DFT results

1. ReMo2S5Te [Cm, no. 8]: rVV10 cell volume per atom 19.7 Å3/atom
2. Mg4NiGa [I422, no. 97]: PET-OMat-S (machine-learned potential) single-crystal elastic constant C44 32.92 GPa, νH 0.314
3. As2ZrO5 [Cmc2_1, no. 36]: r²SCAN crystal density 4.419 g/cm^3, ⟨dNN⟩ 1.833 angstrom, a-axis length 18.89 angstrom, lattice parameter b 4.843 angstrom, unit-cell parameter c 5.277 angstrom, mean As-site bond distance (CN = 6) 2.474 angstrom
4. Ga6P3Sb2As [Cm]: HSE06 crystal density 4.907 g/cm^3, ⟨dNN⟩ 2.425 angstrom, a-axis length 15.05 angstrom, lattice parameter b 4.032 angstrom, unit-cell parameter c 9.618 angstrom, interaxial angle β in the conventional cell 105.9 °
5. Nb4AlC2P [P-6m2, no. 187]: HSE06 cell volume per atom 13.9 Å3/atom
6. In7PAs6 [R3m], +2% uniaxial strain along [11-20], other dimensions held: HSE06 calculated E_gap 0.32 eV
7. Zr2TiSSe5 [Cm, no. 8]: BEEF-vdW cell volume per atom 26.2 Å3/atom
8. CoPtSi4 [P4/mmm, no. 123]: SOGGA (remark: doubtful) DOS near EF (about ±0.4 eV) 0.250 states/eV per atom
9. HfRuVSi2 [I-4m2, no. 119]: PBEsol cell volume per atom 15.0 Å3/atom
10. ordered Mg0.5Cd0.5O [R-3m, no. 166], (0001) plane strained biaxially by +2.4%: revM06 calculated E_gap 4.74 eV
11. HfSn2GeO8 [Cmm2]: HSE06 calculated minimum direct band gap 3.685 eV
12. Cs2CuCl [Cmcm], on the lattice of Cs2AgCl: PBEsol lowest zone-center optical phonon frequency (negative if imaginary) 16.90 cm⁻¹
13. Ba3ZnO [Pm-3m, no. 221]: rMS-RPBEl cell volume per atom 33.5 Å3/atom
14. Sc3In2GaN6 [P-3m1]: PET-OMAD-S (machine-learned potential) lowest zone-center optical phonon frequency (negative if imaginary) 66.98 cm⁻¹, average lattice thermal conductivity at room temperature 7.252 W/(m K), lattice thermal conductivity perpendicular to the c axis at room temperature 7.888 W/(m K), lattice thermal conductivity parallel to c (300 K) 5.980 W/(m K), mean κ_lat of the monoisotopic crystal at room temperature 7.267 W/(m K)
15. Nb4Ta3Mo2 [P-3m1, no. 164]: MACE-MPA-0 (machine-learned potential) (remark: without LO-TO splitting) highest-frequency Γ mode without LO–TO splitting 212 cm⁻¹
16. CdVPd2 [P4/mmm, no. 123]: WC DOS near EF (about ±0.2 eV) 0.748 states/eV per atom, average vF 3.943 10⁵ m/s
17. BiSbV2O8 [P2, no. 3]: HSE06 a-axis length 5.343 angstrom, lattice parameter b 5.871 angstrom, unit-cell parameter c 6.682 angstrom, crystal density 4.478 g/cm^3, ⟨dNN⟩ 1.751 angstrom, interaxial angle β in the conventional cell 97.31 °
18. scheelite-type yttrium orthovanadate [I4_1/a, no. 88]: HSE12 calculated minimum direct band gap 4.917 eV [experiment: YVO4 (I41/amd): optical gap = 4.0 eV (absorption edge, approximate)]
19. Zr3Cu4Ge2 [P-62m, no. 189]: r²SCAN+D3(BJ) enthalpy of formation -0.55 eV atom⁻¹
20. BaCuGaSi2 [I-4m2, no. 119]: PET-OMat-S (machine-learned potential) enthalpy of formation -0.28 eV atom⁻¹
21. CdMg4S2Se3 [R3m, no. 160]: LDA (remark: doubtful: it includes the strain energy of another functional's geometry) enthalpy of formation -1.17 eV atom⁻¹
22. Nb2RuAl3 [P6_3/mmc, no. 194]: revTPSS (remark: doubtful: it includes the strain energy of another functional's geometry) enthalpy of formation -0.47 eV atom⁻¹
23. HgN2 [C2/m, no. 12]: PBEsol cell volume per atom 25.0 Å3/atom
24. vacancy-ordered double perovskite cesium hexabromostannate: DD-r²SCANH+SOC calculated E_gap 3.75 eV
25. AuSnBi [F-43m, no. 216]: SCAN enthalpy of formation -0.03 eV atom⁻¹
26. KNaAg2Se2 [P-3m1, no. 164]: HSE06 a-axis length 4.535 angstrom, unit-cell parameter c 8.462 angstrom, crystal density 4.801 g/cm^3, ⟨dNN⟩ 2.857 angstrom
27. BaY3Pd [Pm-3m, no. 221]: mBEEF cell volume per atom 35.7 Å3/atom
28. ordered TiS0.5Se1.5 [Pm, no. 6]: rVV10 (remark: without LO-TO splitting) highest-frequency Γ mode without LO–TO splitting 326 cm⁻¹
29. ordered Ga0.2Al0.8P [I-4m2, no. 119], cell parameters taken from GaAl4As5: HSE06 calculated minimum direct band gap 2.508 eV
30. Al5C3N [P63mc], -2% biaxial strain in the (0001) plane: r²SCAN static εr 13.2
31. RbAcSe2 [P6_3/mmc, no. 194]: r²SCAN+D4 cell volume per atom 36.3 Å3/atom
32. CaGe [Cmcm, no. 63], (001) plane strained biaxially by -1.5%: PBEsol cell volume per atom 23.5 Å3/atom